Calculated properties

Calculations on a (100)-oriented surface of Cu5Mg in C2/m (7.8 Å film) with HSE06 yield a work function of 4.35 eV. With r2SCAN+rVV10, we obtain for indium substituting for aluminum (In_Al) in AlCoMn2 in F-43m (1 in 8) a theoretical gap between filled and empty levels of 0.000 eV. With GGA-PBEsol, we obtain for the (010) surface of Be2HgZnSe4 in Cm (3.9 Å film) a surface energy of 0.24 J/m². With LDA, we obtain for a (001)-oriented surface of ordered InGa0.5Al0.5Se3 in C2/c (7.9 Å film) a theoretical smallest direct gap of 1.369 eV.